Relaxed structures from a DFT study of B on Al's site next to Ca on Al's site in AlN (P63mc)

They can include metastable forms, forms that only their symmetry keeps from distorting, and reference structures, such as a clean host or a free molecule. Many lattices were held, and may come from another functional. Learned potentials proposed many of the starting structures, and made any amorphous part.

A supercell with the defect (34 Al, 1 B, 1 Ca and 36 N atoms, charge -1), relaxed in r2SCAN:
72
Lattice="-7.7678 -2.6908 -4.9789 7.7678 2.6908 -4.9789 4.6607 -8.0725 4.9789" pbc="T T T"
N -1.495 -0.818 -8.062
N 1.569 -0.891 -8.038
Al 0.023 -1.78 -7.472
N -1.563 -4.483 -5.604
N 1.509 -4.546 -5.584
N 4.679 -4.478 -5.59
N -3.118 -1.799 -5.606
N -0.066 -1.811 -5.594
N 2.985 -1.869 -5.514
N 4.751 0.742 -5.509
Al 1.545 -6.309 -4.966
Al 4.67 -6.264 -4.977
Al -3.121 -3.597 -4.951
Al -0.003 -3.59 -4.987
Al 3.077 -3.641 -5.006
Al -1.574 -0.9 -4.972
Al 1.494 -0.902 -5.014
Al 6.267 1.813 -4.966
B 5.143 -0.618 -4.838
N 5.073 -0.66 -3.39
N 3.108 -3.88 -3.169
N 1.3 -0.752 -3.178
N -4.645 -6.284 -3.063
N 1.525 -6.334 -3.069
N 4.705 -6.302 -3.084
N 7.786 -6.291 -3.07
N -1.544 -6.247 -3.07
N -3.112 -3.593 -3.062
N -0.009 -3.587 -3.075
N 6.218 -3.567 -3.072
N -1.62 -0.903 -3.068
N 7.87 -0.882 -3.089
Ca 3.218 -1.727 -2.764
Al -0.02 -7.189 -2.482
Al 6.231 -7.19 -2.492
Al -3.104 -7.15 -2.492
Al 3.131 -7.135 -2.482
Al 1.547 -4.528 -2.506
Al 4.667 -4.525 -2.493
Al 7.773 -4.498 -2.488
Al -1.576 -4.443 -2.464
Al -3.112 -1.841 -2.455
Al -0.036 -1.77 -2.499
Al 6.323 -1.76 -2.526
Al 9.362 -1.806 -2.484
Al 4.735 0.973 -2.528
Al -4.663 -4.495 -2.402
N -1.553 -9.855 -0.589
N 3.105 -7.168 -0.579
N 6.218 -7.168 -0.612
N -0.034 -7.139 -0.577
N 1.55 -4.489 -0.599
N 4.671 -4.488 -0.589
N 7.779 -4.549 -0.584
N 10.878 -4.484 -0.599
N 0.026 -1.772 -0.59
N -1.636 -4.323 -0.536
N 3.123 -1.791 -0.47
Al -0.006 -8.962 -0.006
Al 7.789 -6.364 0.014
Al 1.547 -6.27 0.001
Al 4.671 -6.276 0.007
Al -1.603 -6.21 0.013
Al 3.116 -3.567 0.008
Al 6.223 -3.593 -0.01
Al 0.048 -3.547 0.006
Al 1.595 -0.894 0.015
N 1.548 -6.287 1.894
N 7.766 -6.303 1.907
N 4.635 -6.228 1.899
Al 3.104 -7.176 2.476
Al 6.161 -7.156 2.487

A supercell with the defect (34 Al, 1 B, 1 Ca and 36 N atoms, charge -1), relaxed in HSE06:
72
Lattice="-7.7678 -2.6908 -4.9789 7.7678 2.6908 -4.9789 4.6607 -8.0725 4.9789" pbc="T T T"
N -1.495 -0.817 -8.062
N 1.569 -0.892 -8.038
Al 0.023 -1.781 -7.472
N -1.563 -4.483 -5.604
N 1.508 -4.547 -5.584
N 4.68 -4.477 -5.59
N -3.119 -1.799 -5.607
N -0.068 -1.811 -5.594
N 2.985 -1.869 -5.513
N 4.752 0.736 -5.507
Al 1.545 -6.31 -4.966
Al 4.67 -6.264 -4.977
Al -0.004 -3.59 -4.987
Al 3.075 -3.641 -5.007
Al -1.575 -0.9 -4.972
Al 1.493 -0.903 -5.015
Al 6.268 1.812 -4.965
Al -3.121 -3.597 -4.95
B 5.145 -0.617 -4.84
N 5.074 -0.66 -3.394
N 3.108 -3.88 -3.17
N 1.3 -0.752 -3.178
N -4.644 -6.283 -3.062
N 1.525 -6.335 -3.069
N 4.705 -6.303 -3.084
N 7.786 -6.291 -3.07
N -1.544 -6.246 -3.07
N -3.112 -3.593 -3.062
N -0.008 -3.586 -3.074
N 6.218 -3.567 -3.071
N -1.621 -0.903 -3.067
N 7.871 -0.881 -3.089
Ca 3.218 -1.727 -2.768
Al -0.02 -7.19 -2.482
Al 6.231 -7.19 -2.492
Al -3.103 -7.149 -2.493
Al 3.131 -7.134 -2.482
Al 1.548 -4.529 -2.506
Al 4.667 -4.526 -2.493
Al 7.773 -4.498 -2.489
Al -1.576 -4.442 -2.463
Al -3.112 -1.842 -2.454
Al -0.036 -1.769 -2.5
Al 6.325 -1.759 -2.527
Al 9.362 -1.806 -2.484
Al 4.737 0.973 -2.529
Al -4.663 -4.495 -2.4
N -1.553 -9.855 -0.589
N 3.105 -7.168 -0.578
N 6.219 -7.168 -0.612
N -0.035 -7.138 -0.577
N 7.78 -4.55 -0.584
N 1.549 -4.489 -0.598
N 4.671 -4.488 -0.589
N 10.878 -4.485 -0.598
N 0.027 -1.772 -0.59
N -1.64 -4.319 -0.534
N 3.123 -1.79 -0.473
Al -0.006 -8.962 -0.006
Al 7.79 -6.366 0.015
Al 1.546 -6.27 0.001
Al 4.672 -6.276 0.007
Al -1.604 -6.208 0.013
Al 3.116 -3.566 0.008
Al 6.223 -3.593 -0.011
Al 0.047 -3.546 0.006
Al 1.596 -0.894 0.015
N 1.548 -6.287 1.894
N 7.767 -6.304 1.908
N 4.634 -6.227 1.9
Al 3.104 -7.175 2.476
Al 6.16 -7.156 2.486

A supercell with the defect (34 Al, 1 B, 1 Ca and 36 N atoms, charge -1), relaxed in PBEsol:
72
Lattice="-7.7678 -2.6908 -4.9789 7.7678 2.6908 -4.9789 4.6607 -8.0725 4.9789" pbc="T T T"
N -1.497 -0.82 -8.061
N 1.573 -0.895 -8.036
Al 0.021 -1.783 -7.475
N -1.561 -4.482 -5.603
N 1.515 -4.536 -5.582
N 4.68 -4.48 -5.59
N -3.115 -1.799 -5.606
N -0.054 -1.811 -5.593
N 3.036 -1.84 -5.498
N 4.738 0.731 -5.51
Al 1.548 -6.305 -4.965
Al 4.667 -6.266 -4.977
Al -3.12 -3.596 -4.954
Al -0.002 -3.589 -4.985
Al 3.086 -3.632 -5.007
Al -1.569 -0.901 -4.972
Al 1.506 -0.898 -5.015
Al 6.257 1.803 -4.967
B 5.099 -0.644 -4.852
N 5.061 -0.667 -3.393
N 3.109 -3.87 -3.167
N 1.308 -0.756 -3.176
N -4.644 -6.276 -3.061
N 1.526 -6.332 -3.068
N 4.704 -6.302 -3.084
N 7.786 -6.289 -3.072
N -1.543 -6.246 -3.072
N -3.111 -3.592 -3.067
N -0.009 -3.588 -3.073
N 6.219 -3.569 -3.07
N -1.619 -0.904 -3.067
N 7.866 -0.883 -3.09
Ca 3.217 -1.727 -2.761
Al -0.02 -7.19 -2.482
Al 6.232 -7.189 -2.494
Al -3.102 -7.148 -2.494
Al 3.13 -7.134 -2.482
Al 1.546 -4.526 -2.504
Al 4.669 -4.523 -2.491
Al 7.773 -4.496 -2.489
Al -1.576 -4.446 -2.464
Al -3.114 -1.84 -2.455
Al -0.035 -1.773 -2.498
Al 6.317 -1.76 -2.527
Al 9.362 -1.804 -2.486
Al 4.733 0.968 -2.529
Al -4.654 -4.489 -2.401
N -1.554 -9.856 -0.587
N 3.106 -7.169 -0.577
N 6.219 -7.166 -0.612
N -0.036 -7.139 -0.576
N 1.545 -4.488 -0.596
N 4.669 -4.488 -0.586
N 7.781 -4.547 -0.583
N 10.876 -4.488 -0.597
N 0.022 -1.774 -0.589
N -1.653 -4.328 -0.538
N 3.122 -1.79 -0.484
Al -0.004 -8.961 -0.006
Al 7.792 -6.364 0.013
Al 1.546 -6.271 0.001
Al 4.672 -6.277 0.008
Al -1.603 -6.208 0.011
Al 0.032 -3.551 0.004
Al 3.113 -3.565 0.006
Al 6.224 -3.592 -0.011
Al 1.593 -0.896 0.013
N 1.55 -6.286 1.896
N 7.765 -6.303 1.909
N 4.635 -6.228 1.901
Al 3.106 -7.177 2.477
Al 6.163 -7.156 2.489

A supercell with the defect (34 Al, 1 B, 1 Ca and 36 N atoms, charge -1), relaxed in RPBE:
72
Lattice="-7.7678 -2.6908 -4.9789 7.7678 2.6908 -4.9789 4.6607 -8.0725 4.9789" pbc="T T T"
N -1.495 -0.818 -8.062
N 1.574 -0.895 -8.034
Al 0.022 -1.783 -7.476
N -1.562 -4.482 -5.604
N 1.515 -4.536 -5.582
N 4.681 -4.479 -5.59
N -3.116 -1.8 -5.607
N -0.055 -1.811 -5.593
N 3.041 -1.837 -5.497
N 4.736 0.734 -5.512
Al 1.548 -6.305 -4.966
Al 4.667 -6.265 -4.977
Al -3.12 -3.596 -4.952
Al -0.003 -3.59 -4.986
Al 3.086 -3.631 -5.008
Al -1.57 -0.901 -4.972
Al 1.507 -0.899 -5.016
Al 6.256 1.804 -4.968
B 5.099 -0.644 -4.851
N 5.063 -0.666 -3.391
N 3.108 -3.873 -3.167
N 1.304 -0.755 -3.177
N -4.644 -6.277 -3.06
N 1.524 -6.334 -3.068
N 4.705 -6.302 -3.084
N 7.786 -6.289 -3.072
N -1.542 -6.246 -3.072
N -3.11 -3.592 -3.066
N -0.008 -3.587 -3.073
N 6.217 -3.568 -3.07
N -1.621 -0.904 -3.067
N 7.869 -0.883 -3.09
Ca 3.217 -1.726 -2.756
Al -0.021 -7.192 -2.482
Al 6.232 -7.189 -2.494
Al -3.101 -7.148 -2.494
Al 3.13 -7.133 -2.482
Al 1.546 -4.527 -2.505
Al 4.669 -4.524 -2.491
Al 7.772 -4.496 -2.489
Al -1.576 -4.446 -2.464
Al -3.115 -1.84 -2.455
Al -0.037 -1.773 -2.499
Al 6.319 -1.76 -2.527
Al 9.363 -1.805 -2.485
Al 4.734 0.97 -2.529
Al -4.653 -4.489 -2.4
N -1.553 -9.857 -0.587
N 3.106 -7.169 -0.577
N 6.219 -7.165 -0.612
N -0.036 -7.139 -0.576
N 1.546 -4.488 -0.597
N 4.669 -4.487 -0.586
N 7.781 -4.547 -0.583
N 10.876 -4.487 -0.598
N 0.023 -1.774 -0.59
N -1.652 -4.331 -0.539
N 3.122 -1.79 -0.478
Al -0.004 -8.962 -0.007
Al 7.791 -6.363 0.013
Al 1.546 -6.271 0.001
Al 4.672 -6.277 0.008
Al -1.602 -6.209 0.011
Al 0.033 -3.552 0.003
Al 3.113 -3.566 0.008
Al 6.224 -3.592 -0.012
Al 1.593 -0.896 0.015
N 1.549 -6.286 1.895
N 7.765 -6.304 1.909
N 4.634 -6.227 1.901
Al 3.105 -7.177 2.476
Al 6.161 -7.155 2.488
